{"compound": "bixbyite In2O3", "space_group": "Ia-3", "system": "Ca on In's site, charge +1, spin 1, on the In site with 6 O at a mean 2.18 Å, about Ci symmetry, nucleus: In with 6 O at 2.14 to 2.20 Å, 2.15 Å from the atom with the most spin, mean of 2 alike", "method": "DD-PBE0 on HSE06 geometries", "remark": "a lower, rearranged state exists", "CQ(¹¹⁵In) [MHz]": -78.9, "spin-up minus spin-down electron count in the atom's Voronoi cell [electrons]": -0.009}
{"compound": "InGaZnO4", "space_group": "P2/m", "system": "Rh on Ga's site, Ga and Zn ordered in rows, charge +1, spin 1/2, about Cs symmetry, nucleus: In with 6 O at 2.16 to 2.23 Å, 4.98 Å from the atom with the most spin, mean of 2 alike", "method": "DD-PBE0 on HSE06 geometries", "CQ(¹¹⁵In) [MHz]": 189, "spin-up minus spin-down electron count in the atom's Voronoi cell [electrons]": 0.000}